DFT results

Fe$_{11}$V$_{8}$O$_{30}$ (space group P$\bar{1}$, No. 2) was studied in r²SCAN+U, where its net magnetic moment equals 0.9 μB/atom. Within r2SCAN, La2MnCd2P4 (space group P63/mmc) is found to have a net magnetic moment of 0.0 μB/atom. Lu$_{2}$RuO$_{6}$ (space group P$\bar{1}$, No. 2) was studied in r2SCAN, where its net magnetic moment equals 0.0 μB/atom. Within r²SCAN+rVV10, CuMgMnPtSe$_{4}$ (space group R3m, No. 160) (remark: the magnetic order is undecided) is found to have a net magnetic moment of 0.0 μB/atom. Within r2SCAN, MnCo$_{3}$Ni$_{4}$Si$_{4}$ (space group P6$_{3}$/mmc, No. 194) is found to have a net magnetic moment of 0.0 μB/atom. Within r2SCAN, BaTiN2 (space group P4/nmm) is found to have a net magnetic moment of 0.0 μB/atom. MnFeSb (space group P6$_{3}$mc, No. 186) was studied in r2SCAN, where its net magnetic moment equals 0.0 μB/atom. Within r²SCAN+rVV10, Pt4CuSb3 (space group P4/mmm) is found to have a net magnetic moment of 0.0 μB/atom. Within r2SCAN, IrOF$_{4}$ (space group I4/m, No. 87) is found to have a net magnetic moment of 0.0 μB/atom. K$_{3}$Au$_{3}$Bi$_{2}$ (space group R$\bar{3}$m, No. 166) was studied in r²SCAN+rVV10, where its net magnetic moment equals 0.0 μB/atom. PbAuInO$_{5}$ (space group Ccce, No. 68) was studied in r²SCAN+rVV10, where its net magnetic moment equals 0.0 μB/atom. Within r2SCAN, Mn$_{8}$Si (space group P2$_{1}$/m, No. 11) is found to have a net magnetic moment of 0.1 μB/atom. CaLa2ZrSe6 (space group P21/c) was studied in r2SCAN, where its net magnetic moment equals 0.0 μB/atom. Sr$_{4}$ZnO$_{5}$ (space group C2/m, No. 12) was studied in r2SCAN, where its net magnetic moment equals 0.0 μB/atom. Within r2SCAN, Na3BO3 (space group P21/c) is found to have a net magnetic moment of 0.0 μB/atom. ZnReCl$_{6}$ (space group P$\bar{3}$1c, No. 163) was studied in r²SCAN+rVV10, where its net magnetic moment equals 0.0 μB/atom. V2O3 (space group C2/c) was studied in r²SCANh, where its net magnetic moment equals 0.0 μB/atom. Within r²SCAN+U, BaCoInO$_{4}$ (space group I4/mcm, No. 140) (remark: the magnetic order is undecided) is found to have a net magnetic moment of 0.0 μB/atom. Within r2SCAN, MnScInAlO$_{6}$ (space group P3m1, No. 156) (remark: the magnetic order is undecided) is found to have a net magnetic moment of 0.0 μB/atom. LaMnF6 (space group C2/c) was studied in r²SCAN+U, where its net magnetic moment equals 0.0 μB/atom. Within r²SCAN+rVV10, MgAl$_{2}$SnSb$_{4}$ (space group I$\bar{4}$2m, No. 121) is found to have a net magnetic moment of 0.0 μB/atom. Within r²SCAN+U, SrTi$_{3}$O$_{4}$ (space group Cmcm, No. 63) is found to have a net magnetic moment of 0.0 μB/atom. YNiO3 (space group P1) was studied in r2SCAN, where its net magnetic moment equals 0.1 μB/atom. Within r2SCAN, Cu3MoO3 (space group Amm2) is found to have a net magnetic moment of 0.0 μB/atom.